Computed values

With PET-OMat-S (machine-learned potential), we obtain for Co2CuPtNi2Si6 (#7) (m/n superlattice, m = 2, n = 2) a V/N of 13.5 Å³ per atom.

Calculations on IrSiP (#31) with r2SCAN0 yield a V/N of 14.9 Å³ per atom.

With DFT (r2SCAN), we obtain for Ba2La4FeCo (#160) (m/n superlattice, m = 1, n = 1) a near-Fermi-level density of states (DOS, window half-width ≈ 0.4 eV) of 1.103 states/eV per atom.

With EV93, we obtain for Ag2PbS3 (Cmc21) (remark: doubtful: the gap is so narrow that the bands may be crossed or inverted) a theoretical bandgap energy of 0.05 eV.

Experiment gives Au (3-layer polytype, Fm-3m) a Debye temperature of 170 K (calorimetric, Debye curve fitted where Cm = half of 3R). Experiment gives Au (Fm-3m) a transverse speed of sound of 1200 m/s (293 K, hard drawn). Experiment gives Au (phase not stated) a Poisson's ratio of 0.42 (298 K, 99.8% purity) and a longitudinal speed of sound of 3.24 km/s (plate (bulk) velocity). With DFT (r2SCAN), we obtain for hcp gold an elastic stiffness c33 of 193.0 GPa, an elastic stiffness c44 of 19.02 GPa, a polycrystalline Poisson's ratio ν (Hill average) of 0.427, a polycrystalline P-wave velocity of 3.128 km s⁻¹, a S-wave velocity of the polycrystalline material of 1.117 km s⁻¹ and a Debye temperature from elastic constants of 145.2 K.

With rev-vdW-DF2, we obtain for a sheet of CaTlSCl (two layers, turned 180°, Tl over S) (remark: doubtful) a CBM depth below vacuum of 6.31 eV.

Calculations on MnCrS4 (#187) (m/n superlattice, m = 1, n = 1) with DFT (LDA) yield a theoretical bandgap energy of 0.00 eV.

Calculations on Ni3Bi (#221) with DFT (r2SCAN) yield a near-Fermi-level density of states (DOS, window half-width ≈ 0.4 eV) of 0.805 states/eV per atom.